Simulation summary

According to optB88-vdW//rev-vdW-DF2, the reaction Co(CH3N(CH3)CH2CHN(CH3)CH3)Cl* → CoCl* + CH3N(CH3)CH2CHN(CH3)CH3* on Co(0001) (remark: this method puts whole depositions too far uphill) has an energy of reaction with all species adsorbed separately of 0.10 eV.
According to rev-vdW-DF2, the surface reaction WOF_ad → WF_ad + O_ad on Si-terminated WSi2(112) (tetragonal phase) in the presence of 9.6 coadsorbed F per nm² (1.24 nm² cell) (remark: this method puts whole depositions too far uphill; the surface itself rearranges; the layer rearranges into a higher form than its reference, and a lower one may exist; may include a further rebuilding of the surface) has an energy of reaction with all species adsorbed separately of 0.19 eV.
At the HSE06-D3(BJ)//r2SCAN+rVV10 with a ωB97M-V cluster correction level, the etch step (*O)2SiF2 + HF(g) → (*O)SiF3 + *OH (HF breaking the Si-O back bond, with a neighbouring group of the surface as the proton's relay; once the site has reacted with 1 HF) on amorphous SiO2 with a free OH density of 1.4 nm⁻² (at the Si that starts bonded to F at 1.58, F at 1.58, O at 1.59 and O at 1.60 Å, whose 1.60 Å bond breaks, 1.45 nm² cell) (remark: not checked against measurements; one patch of a glass that a learned potential made; one site of one small amorphous model; other bonds change too; the surface is metastable, as it has a lower form) shows an E(product) − E(separated reactants) of 0.01 eV.
At the RPBE//rev-vdW-DF2 level, the reaction Ni(tmeda)Cl2* → Ni(tmeda)Cl* + Cl* on Al-terminated Ni2Al3(10-11) (tmeda: tetramethylethylenediamine) (remark: this method puts whole depositions too far uphill; may be bound too weakly, as this method favours another spin) shows an energy of reaction with all species adsorbed separately of -0.83 eV.